DFT results

With evGW@r²SCAN, we obtain for Si substituting for O in LiNbO2 in P63/mmc (1 in 16) a calculated widest gap near the Fermi level of 1.176 eV and a calculated gap between filled and empty levels of 0.588 eV.